Simulation summary

Calculations on Ge4S2SeTe (space group R3m) (R3m order with 30% unlike pairs) with DFT (r2SCAN) yield a volume of 23 Å³/atom.